First-principles data

H3 Zr1 (P6₃/mmc, hexagonal)
functional: r2SCAN
formation enthalpy: -0.23 eV atom⁻¹